compound & space group & method & remark & heat of formation [eV atom⁻¹] \\
\hline
GdHBr2 & P63/mmc & HSE06+D3(BJ) & - & -1.87 \\
ZrV$_{2}$TaN$_{4}$ & P2/m & GGA-PBEsol & doubtful: the run may have ended in a false, metastable or unconverged electronic or spin state & -1.29 \\
Al$_{7}$GaP$_{3}$As$_{4}$Sb & Pm & PET-OMat-S+D3(BJ) (machine-learned potential) & - & -0.39 \\
V2Ni4Al3Ga3 & I4/mmm & HSE & - & -0.50 \\
V3Rh2Pt & P4/mmm & HSE & - & -0.53 \\
CaGaAlSe$_{4}$ & Cmcm & HSE & - & -1.19 \\
SrLa$_{2}$Ag & P4mm & r²SCAN & - & -0.09 \\
CsNa2Bi & Pmmn & r²SCAN & - & -0.51 \\
CsRbLi$_{2}$Sn$_{2}$S$_{4}$ & Cm & DFT-LDA & doubtful: it includes the strain energy of another functional's geometry & -1.05 \\
K$_{2}$LiI$_{2}$Br & Immm & MS2 & doubtful: it includes the strain energy of another functional's geometry & -1.61 \\
Zr5Ta & P-62m & GGA-PBEsol & - & 0.09 \\
ZrTaNb$_{2}$Ge$_{2}$ & P4mm & GGA-PBEsol & - & -0.54 \\
YTaN2 & P63/mmc & RPA@r2SCAN & - & -1.58 \\
CdGa$_{4}$Bi$_{4}$Te & R3m & BEEF-vdW & doubtful: it includes the strain energy of another functional's geometry & -0.06 \\
Y$_{4}$HfRu & P4/mmm & PET-MAD-S 1.6 (machine-learned potential) & - & -0.09 \\
CaBiSe3 & C2/m & GGA-PBEsol & - & -0.84 \\
BeCd$_{3}$SeTe$_{3}$ & Cm & DFT-LDA & doubtful: it includes the strain energy of another functional's geometry & -0.33 \\
MgCaTe2 & P4/mmm & PBEsol+D3(BJ) & - & -1.21 \\
Ta3Nb5Au2 & Amm2 & DFT-LDA & doubtful: it includes the strain energy of another functional's geometry & -0.06 \\
CuAl$_{3}$As$_{2}$S$_{2}$ & P$\bar{4}$m2 & MACE-MPA-0 (machine-learned potential) & - & -0.61 \\
Zr$_{2}$N & I4$_{1}$/amd & WC & doubtful: it includes the strain energy of another functional's geometry & -1.52 \\
Cs2K3NaH4Br2 & Amm2 & r²SCAN & - & -0.84 \\
Ni2CuIn & I-4m2 & r²SCAN & - & -0.01 \\
Ti$_{6}$Nb$_{3}$Ni$_{2}$Pd & Cmmm & r²SCAN & - & -0.21 \\